* isolated Br⁰–Au⁰ atom pair, for the lowest-energy unrestricted determinant found: scalar-relativistic r2SCAN N↑ − N↓ at 1.8 Å separation 0.00, N↑ − N↓ at 2 Å separation 0.00, N↑ − N↓ at 2.2 Å separation 0.00
* gas-phase dissociation TiCp2Cl → TiCpCl + Cp: B2GP-PLYP-D3(BJ)//ωB97X-D3(BJ) (remark: not checked against measurements) bond dissociation energy at 0 K 3.82 eV